Os2ZrSi (Fm-3m) / r²SCAN / calculated minimum direct band gap 1.22 eV